Calculated properties

Compound	Space group	System	Method	Result
B2NP	I-42d	-1.2% biaxial strain in the (001) plane	DFT-r2SCAN	unit-cell edge length a 4.066 Å; c-axis length 8.169 Å; crystallographic density Dx 3.276 g/cc; ⟨dNN⟩ 1.704 Å; smallest first-neighbour distance of nitrogen 1.634 Å; longest center-to-vertex distance in the N coordination polyhedron 1.634 Å
KBSiS4	I-4	-	PET-OMAD-S (machine-learned potential)	isotropic shear modulus μ (Hill approximation) 8.32 GPa; aggregate Young's modulus Y (VRH) 23.43 GPa; C11 82.34 GPa; C12 28.47 GPa; C13 30.28 GPa; C33 50.83 GPa